Calculated properties

formula; case; method; remark; segregation energy from its most stable site in bulk Al (negative if bound) (most stable site) [eV]
Ti at the Σ3 (112) symmetric tilt boundary with a [1-10] tilt axis in fcc aluminum; 1.28 solutes per nm² of boundary; DFT-PBEsol; the same calculation in r2SCAN missed its lab check; -0.12